[DD-PBE0 on HSE06 geometries] diamond cubic Si (Fd-3m), (Se_Si–Se_Si) defect complex, charge +1, spin 1/2, about D3d symmetry, nucleus: Si with 4 Si at 2.35 to 2.36 Å, 3.86 Å from the atom with the most spin, mean of 6 alike (remark: probably depends on the cell's size; sensitive to the k-mesh; the isotropic part lacks core polarization): isotropic hyperfine interaction with the ²⁹Si nucleus = -13.6 MHz, A_dip(²⁹Si) (A∥ = A_iso + 2A_dip) = -0.40 MHz
[r2SCAN on HSE06 geometries] 4H-SiC (P63mc), Os on Si's site, 4H polytype, charge +1, spin 1/2, on the quasi-cubic site of Si, about Cs symmetry, nucleus: Si with 4 C at 1.88 to 1.90 Å, 3.15 Å from the atom with the most spin (remark: the isotropic part lacks core polarization): isotropic hyperfine interaction with the ²⁹Si nucleus = 5.31 MHz, A_dip(²⁹Si) (A∥ = A_iso + 2A_dip) = -0.36 MHz